Task: estimate the WC result for B6CoFe5 [Amm2, orthorhombic] (+3.6% biaxial strain in the (100) plane, other dimensions held).
Answer: density of states within about 0.4 eV of the Fermi level 0.718 states/eV per atom, spin polarisation near the Fermi level -42.31 % and largest spin moment on one atom 1.786 μB

Q: What does PBE+D3(BJ) give for ReS2Se2Sn [P3m1, trigonal] (-1% biaxial strain in the (0001) plane)?
A: The density of states within about 0.4 eV of the Fermi level is 0.503 states/eV per atom, the energy relative to the unstrained cell is 3.158 meV/atom and the mean in-plane stress, positive in tension is -1.867 GPa.

Task: estimate the r²SCAN result for AlC4SiZr6 [P-6m2, hexagonal].
Answer: density of states within about 0.4 eV of the Fermi level 0.267 states/eV per atom

Q: What does LDA give for SSnTe [P-6m2, hexagonal]?
A: The density of states within about 0.4 eV of the Fermi level is 0.558 states/eV per atom.

Q: What does PBE give for Au2NiO4 [I4_1/a, tetragonal] (-1% biaxial strain in the (001) plane) (remark: doubtful)?
A: The density of states within about 0.4 eV of the Fermi level is 0.401 states/eV per atom.

Task: estimate the r2SCAN+rVV10 result for NbPt3S6Se2 [P2/m, monoclinic] (at 8 GPa) (remark: doubtful).
Answer: density of states within about 0.4 eV of the Fermi level 0.334 states/eV per atom

Q: What does PBEsol give for AlMo2N6Zr3 [P3m1, trigonal] (+1.5% uniaxial strain along [0001])?
A: The density of states within about 0.4 eV of the Fermi level is 0.346 states/eV per atom, the energy relative to the unstrained cell is 4.236 meV/atom and the uniaxial stress, positive in tension is 8.512 GPa.

Task: estimate the WC result for HfNbSi8Ti2 [Amm2, orthorhombic].
Answer: density of states within about 0.4 eV of the Fermi level 0.338 states/eV per atom

Q: What does revTPSS give for Ge4Mo3Si4V [Imm2, orthorhombic]?
A: The density of states within about 0.4 eV of the Fermi level is 0.281 states/eV per atom.

Q: What does PW91 give for HfNbO4 [I41md]?
A: The density of states within about 0.4 eV of the Fermi level is 0.517 states/eV per atom.

Q: What does PBEsol give for palladium silicide [Pnnm, orthorhombic] (at 5 GPa)?
A: The density of states within about 0.4 eV of the Fermi level is 0.425 states/eV per atom.

Task: estimate the r²SCAN result for Ni2Al5 [P63/mmc].
Answer: density of states within about 0.4 eV of the Fermi level 0.337 states/eV per atom

Q: What does PBEsol give for Si2CGe [Cm] (+3% uniaxial strain along [100])?
A: The density of states within about 0.4 eV of the Fermi level is 0.201 states/eV per atom.

Q: What does r²SCAN give for TaNbC2 [Cm] (+0.5% uniaxial strain along [001])?
A: The density of states within about 0.4 eV of the Fermi level is 0.320 states/eV per atom.

Q: What does LDA give for MoO12Te3 [Pmm2, orthorhombic] (on the lattice of W3MoO12)?
A: The density of states within about 0.4 eV of the Fermi level is 0.210 states/eV per atom.

Task: estimate the vdW-DF2 result for gold dioxide [Fd-3m, cubic] (remark: doubtful).
Answer: density of states within about 0.4 eV of the Fermi level 1.017 states/eV per atom

Task: estimate the optB88-vdW result for In8IrLa2 [P4/mmm, tetragonal] (+1.2% biaxial strain in the (001) plane).
Answer: density of states within about 0.4 eV of the Fermi level 0.457 states/eV per atom, energy relative to the unstrained cell 2.744 meV/atom and mean in-plane stress, positive in tension 1.271 GPa

Q: What does PBEsol give for IrNiSi2Ti2 [Pmn2_1, orthorhombic] (-3% biaxial strain in the (100) plane)?
A: The density of states within about 0.4 eV of the Fermi level is 0.650 states/eV per atom, the energy relative to the unstrained cell is 26.92 meV/atom and the mean in-plane stress, positive in tension is -10.79 GPa.

Q: What does PBE+D3(BJ) give for MoSeTe3W [Pm, monoclinic] (+2% biaxial strain in the (001) plane)?
A: The density of states within about 0.4 eV of the Fermi level is 0.351 states/eV per atom, the energy relative to the unstrained cell is 9.061 meV/atom and the mean in-plane stress, positive in tension is 3.133 GPa.

Task: estimate the r2SCAN+D3(BJ) result for AlB6N6As [Fmm2].
Answer: density of states within about 0.4 eV of the Fermi level 0.078 states/eV per atom

Task: estimate the PBEsol result for B3Co4 [C2/c, monoclinic].
Answer: density of states within about 0.4 eV of the Fermi level 0.919 states/eV per atom, spin polarisation near the Fermi level -19.42 % and largest spin moment on one atom 0.249 μB

Q: What does PBE give for HfO4W [Pc, monoclinic]?
A: The density of states within about 0.4 eV of the Fermi level is 0.367 states/eV per atom.

Task: estimate the LDA result for B4MnNb [Pmmm, orthorhombic].
Answer: density of states within about 0.4 eV of the Fermi level 0.426 states/eV per atom and largest spin moment on one atom 1.705 μB

Q: What does optB88-vdW give for ZrTa2N3 [C2/m] (at 2.5 GPa)?
A: The density of states within about 0.4 eV of the Fermi level is 0.386 states/eV per atom.

Q: What does LDA give for HfAu3 [R-3m]?
A: The density of states within about 0.4 eV of the Fermi level is 0.650 states/eV per atom.

Q: What does LAK give for ZrTa3Nb4N8 [P3m1]?
A: The density of states within about 0.4 eV of the Fermi level is 0.215 states/eV per atom.

Task: estimate the r2SCAN+D3(BJ) result for B5GaN4P2 [P3m1, trigonal].
Answer: density of states within about 0.4 eV of the Fermi level 0.181 states/eV per atom

Task: estimate the r²SCAN result for molybdenum antimonide [Im-3m, cubic] (+1.5% uniaxial strain along [111]).
Answer: density of states within about 0.4 eV of the Fermi level 0.815 states/eV per atom, energy relative to the unstrained cell 2.549 meV/atom and uniaxial stress, positive in tension 2.511 GPa

Task: estimate the PBEsol result for HfTa3O8 [Pmmm] (on the lattice of HfV3O8).
Answer: density of states within about 0.4 eV of the Fermi level 0.400 states/eV per atom

Task: estimate the PBEsol result for Hf3NbO8 [C222, orthorhombic] (+2.4% uniaxial strain along [100]).
Answer: density of states within about 0.4 eV of the Fermi level 0.326 states/eV per atom, energy relative to the unstrained cell 2.513 meV/atom and uniaxial stress, positive in tension 2.701 GPa

Task: estimate the SCAN result for Si2Sn [C2/m, monoclinic] (+2% uniaxial strain along [001], other dimensions held).
Answer: density of states within about 0.4 eV of the Fermi level 0.139 states/eV per atom

Task: estimate the GFN1-xTB (tight binding) result for Mo3ReS6Se2 [P3m1, trigonal] (+3% biaxial strain in the (0001) plane) (remark: doubtful: it relaxed to a cell whose proportions differ from the given one's by over 8%).
Answer: density of states within about 0.4 eV of the Fermi level 0.246 states/eV per atom, energy relative to the unstrained cell 17.35 meV/atom and mean in-plane stress, positive in tension 4.920 GPa